First-principles data

With hybrid DFT (HSE06), we obtain for cubic CaSiO3 perovskite a computed E_g (direct) of 6.93 eV.
Calculations on Mg4GeS2 (space group Fd-3m, no. 227) with hybrid DFT (HSE06) yield a computed E_g (direct) of 1.63 eV and a computed fundamental gap including spin–orbit effects of 1.58 eV.
With hybrid DFT (HSE06), we obtain for BeAl2ThN4 (space group I-42m) a computed E_g (direct) of 3.09 eV and a computed fundamental gap including spin–orbit effects of 2.56 eV.
Calculations on Sr5O2(AsO3)(AsO4) (space group P21, no. 4) with hybrid DFT (HSE06) yield a computed E_g (direct) of 4.91 eV and a density ρ of 4.41 g/cm^3.